Simulation summary

| Crystal | Symmetry | System | Functional | Remark | Surface energy per unit area [J/m²] | observed |
|---|---|---|---|---|---|---|
| (001) rock-salt NaF surface | No. 225 | 11.6 Å thick film | PBEsol | - | 0.29 | - |
| W6C5 | C2/m | (110) surface, 4.4 Å film | PBEsol | - | 2.75 | - |
| (10$\bar{1}$0) wurtzite GaSb surface | - | 15.2 Å thick film | PBEsol | doubtful: it includes the strain energy of another functional's geometry | 0.48 | - |
| (110) TlAs surface | No. 216 | 9.0 Å thick film | r2SCAN | doubtful: it includes the strain energy of another functional's geometry | 0.36 | - |
| K2TiF6 | P-3m1 | (10-10) surface, 14.8 Å film | PBEsol | - | 0.19 | - |
| (101) CuO surface | No. 131 | 7.6 Å thick film | PBEsol | - | 0.75 | - |
| Ni2GeSi | Pmc21 | (010) surface, 16.9 Å film | MACE-MPA-0 (machine-learned potential) | - | 1.86 | - |
| Sr2CoH6 | Fm-3m | (111) surface, 17.2 Å film | LDA | doubtful: it includes the strain energy of another functional's geometry | 0.73 | - |
| (001) C49 TiSi$_2$ surface | - | 7.1 Å thick film | PBE | doubtful: it includes the strain energy of another functional's geometry | 1.59 | - |
| cadmoselite (CdSe) | - | (11$\bar{2}$0) facet, 6.5 Å thick film | BLYP+D3(BJ) | - | 0.56 | - |
| (010) Ta$_2$O$_5$ surface | No. 59 | 19.5 Å thick film | PBEsol | - | 0.77 | - |
| (110) antifluorite Mg$_2$Sn surface | - | 7.1 Å thick film | PBEsol | - | 0.72 | - |
| (111) beta-Co surface | - | 18.0 Å thick film | PBEsol | - | 2.44 | Co (Fm-3m): mean surface energy 2.282 J/m² (high temperature, near melting point) |
| FeAs4 | C2/c | (001) surface, 20.7 Å film | LDA+U | doubtful: it includes the strain energy of another functional's geometry | 1.01 | - |
| (10$\bar{1}$0) CoCu surface | No. 164 | 8.6 Å thick film | SevenNet-l3i5 (machine-learned potential) | - | 1.88 | - |
| Ge2N2O | Cmc21 | (010) surface, 8.8 Å film | PBEsol | doubtful: it includes the strain energy of another functional's geometry | 1.57 | - |
| (100) ScVAlAs surface | No. 31 | 7.5 Å thick film | PBE | doubtful: it includes the strain energy of another functional's geometry | 1.22 | - |
| In2GaSb3 | I-4m2 | (100) surface, 6.9 Å film | MACE-MPA-0 (machine-learned potential) | - | 0.41 | - |
| (11$\bar{2}$0) LiGaS$_2$ surface | No. 156 | 3.8 Å thick film | LDA | doubtful: it includes the strain energy of another functional's geometry | 0.41 | - |
| (100) RhIrO$_4$ surface | No. 65 | 6.4 Å thick film | MACE-MPA-0 (machine-learned potential) | - | 1.24 | - |
| (010) Na$_2$PtO$_2$ surface | No. 71 | 4.6 Å thick film | rVV10 | doubtful: it includes the strain energy of another functional's geometry | 0.80 | - |
| tetragonal SiS2 | I-42d | (110) surface, 8.0 Å film | PBEsol | doubtful: it includes the strain energy of another functional's geometry | 0.67 | - |
| (100) TiVO$_4$ surface | No. 119 | 7.5 Å thick film | PBEsol | - | 0.57 | - |
| (11$\bar{2}$0) ScZnAlO$_4$ surface | No. 160 | 4.8 Å thick film | r2SCAN | doubtful: it includes the strain energy of another functional's geometry | 1.50 | - |